DFT results

Au2AsPO8 [No. 81] | r2SCAN meta-GGA | B_0 63 GPa
La6InSn2 [P-62m] | PET-OMat-S (machine-learned potential) | B_0 38 GPa
MgIn2Se2Te2 [No. 5] | r2SCAN meta-GGA | B_0 28 GPa
Ta4RuRh3Ga2Al2 [No. 44] | GGA-PBEsol (remark: doubtful: it relaxed to a cell whose proportions differ from the given one's by over 8%) | B_0 216 GPa